Calculated properties

At the r²SCAN+rVV10 level, RbPbBi (Imm2, No. 44) shows an imaginary part of the dielectric constant due to interband transitions at 0.5 eV of 6.3, an imaginary part of the dielectric constant due to interband transitions at 0.75 eV of 10, an imaginary part of the dielectric constant due to interband transitions at 1 eV of 28, an imaginary part of the dielectric constant due to interband transitions at 1.25 eV of 60, an imaginary part of the dielectric constant due to interband transitions at 1.5 eV of 36 and an imaginary part of the dielectric constant due to interband transitions at 2 eV of 13.